Simulation summary

CoGaAl in Pnma was studied in r2SCAN, where its electronic density of states at the Fermi level N(E_F) equals 0.44 per eV per atom.